Computed values

## ScGa2AlN4 (Pm)
r2SCAN results
electron effective mass m*: 0.29 m0

## Ba2Cu2Cd2Te5 (P1), P = 0.5 GPa
HSE06 results
electron effective mass m*: 0.36 m0

## Lu3Cu3SeS5 (P31m)
PBEsol results
electron effective mass m*: 0.64 m0

## C26H18N4Ni (Cmc2_1), P = 6 GPa
r2SCAN+rVV10 results
electron effective mass m*: 1.71 m0

## LaAuO2 (Pnnm), ε_biax = +1% in the (010) plane
HLE17 results
remark: doubtful
electron effective mass m*: 8.58 m0

## Ti4N2O5 (I4cm)
r2SCAN+D3(BJ)-ATM results
electron effective mass m*: 1.05 m0

## As2Te3 (Pnma)
LDA results
remark: doubtful: the gap is so narrow that the bands may be inverted
electron effective mass m*: 0.16 m0
experimental value: As2Te3 (C2/m): electron mass = 0.36 m_e (300 K)

## Cu2ScInO4 (R-3m)
HSE06 results
electron effective mass m*: 0.61 m0

## Rb2SBr4 (I4/mmm)
r2SCAN results
electron effective mass m*: 0.72 m0

## C5FeTe5 (C2/c)
rVV10 results
electron effective mass m*: 2.39 m0

## wurtzite MgSe, -1.5% uniaxial deformation along [11-20]
WC results
electron effective mass m*: 0.18 m0

## C2H6Zn (P2_1/c)
mTASK results
electron effective mass m*: 1.28 m0